Computed values

Compound, Space group, Case, Functional, Remark, Result, expt.
CsLiBaH4, "I4mm, #107", -, DFT-r2SCAN, -, density 3.48 g cm⁻³; energy above the lowest-energy combination of other phases 52 meV per atom; cohesive energy per atom 2.42 eV atom⁻¹, -
Zr5Pb3P, P63/mcm, -, DFT-PBEsol, -, average linear CTE at room temperature from full quasi-harmonic PBEsol calculations 10.3 ×10⁻⁶ K⁻¹; PBEsol percentage of the other modes' thermal expansion cancelled at room temperature by phonons that stiffen on expansion 0.0 %, -
InI (indium(I) iodide), "Cmcm, #63", -, "a calculation of masses (PBEsol's bands fitted to HSE06's, with spin-orbit coupling)", -, "electron Fermi-surface complexity factor calculated with the HSE06 hybrid functional 2.2; m*_DOS,e (HSE06) 0.39 m0; smallest principal electron effective mass (HSE06) 0.17 m0; m_e* (HSE06, heaviest direction) 0.43 m0; HSE06 minimum direct CB1–CB2 splitting near the CBM 0.88 eV; assured Fermi surface complexity factor for electrons from HSE06 2.2", -
WO3 (tungsten trioxide), "P31m, #157", -, DFT-r2SCAN, -, calculated E_g^dir 3.35 eV, "WO3 (P21/c): smallest direct gap 3.5 eV (direct optical gap, photoelectrochemical)"
Zr2CCl2, "P-3m1, #164", -, r2SCAN+rVV10, -, volume 18.3 A^3/atom, -
Hf5Te4, "I4/m, #87", -, DFT-r2SCAN, -, volume 24.2 A^3/atom, -
Cs2CdGe4, "Imm2, #44", "gap: own, wavelength: 1550, thickness: 500", "r2SCAN+rVV10 with independent particles and r2SCAN+rVV10's gap, where absorption reaches 1 per μm", "by direct transitions alone, 0.51 eV above the indirect gap", E(α = 1 μm⁻¹) 1.88 eV, -
Mg2GeSe4, Pnma, -, DFT-r2SCAN, -, heat of formation -0.99 eV atom⁻¹, -
Li2Mg2HgCd5, "P2_1/m, #11", -, DFT-r2SCAN, -, solar absorption efficiency of a flat surface 20 %; localised surface plasmon Q factor (−ε_1/ε_2) for 300 nm light 2.30; reflectance (300 nm) 77 %; light transmittance τ_v of a layer of thickness 10 nm under daylight illumination 18 %; absolute reflectance anisotropy between polarizations at 300 nm 5 points; ratio of the second-largest to the largest principal plasma energy 0.94, -
NaMg4AlP4, C2/m, -, "a learned potential, harmonic, on a structure that the potential relaxed and DFT didn't", -, "wavenumber of the lowest-lying q = 0 optical phonon computed with an ML potential (negative for an unstable mode) 55 cm^-1; MLIP highest zone-center phonon frequency without the non-analytical correction 426 cm^-1; lowest vibrational wavenumber among modes that double the unit cell (machine-learned force field, negative when imaginary) 32 cm^-1; imaginary soft-mode frequency from an ML potential (most negative value, 0 if none) 0 cm^-1; maximum phonon frequency (machine-learning potential) 456 cm^-1; mean phonon frequency ⟨ω⟩ (MLIP) 239 cm^-1", -
TbCuS2, "P2_1/c, #14", -, DFT-HSE06, 4f levels left out, calculated E_g^dir 2.19 eV, -
PtGeTe, "Pca2_1, #29", -, r2SCAN+D4, -, density 10.59 g cm⁻³; energy above the lowest-energy combination of other phases 11 meV per atom, -
cubic perovskite CaNiH3, -, -, DFT-r2SCAN, -, highest zone-centre vibrational wavenumber excluding the longitudinal-optical (LO) shift 1179 cm^-1; frequency of the lowest-lying optical mode 197 cm^-1; frequency ω for in-phase motion of hydrogen and its periodic copies 994 cm^-1, -
CsW3O9, "P6/mmm, #191", -, "r2SCAN+rVV10, from the Fermi surface", -, ⟨ω_p⟩ 3.58 eV, -
BiTe2O5Cl, "P4/mmm, #123", -, r2SCAN+rVV10, -, net spin moment 0.00 μB/atom, -
RaPdO2, "Cmcm, #63", -, r2SCAN+rVV10, -, volume 18.3 A^3/atom, -